First-principles data

Cr4GeC2P [P-6m2], S substituting for P, 1 in 4 by MACE-MPA-0 (machine-learned potential) => energy of substitution 0.25 eV
Cu4ZnHgGe2Se6Te2 [Amm2] by MN15 (remark: doubtful: it includes the strain energy of another functional's geometry) => mixing energy relative to Cu2HgGeSe3Te and Cu2ZnGeSe3Te in the Amm2 structure 8.386 meV/atom